Calculated properties

1. monoclinic hafnium dioxide (P2₁/c, monoclinic), Zr-on-Hf substitution neighboring a Nb-on-Hf substitution (Zr_Hf–Nb_Hf), charge 0, spin 1/2, about C1 symmetry, nucleus: Hf with 7 O at 2.05 to 2.25 Å, 3.45 Å from the atom with the most spin: PBEsol on HSE06 geometries (remark: hardly checked against measurements for such a metal; the isotropic part lacks core polarization) isotropic ¹⁷⁷Hf hyperfine coupling a 11.6 MHz, axial ¹⁷⁷Hf hyperfine coupling b (A∥ = a + 2b) -0.21 MHz